{"formula": "Y3PdGa2", "sg": "P4/mmm", "xc": "TPSS", "calculated band gap [eV]": 0.00}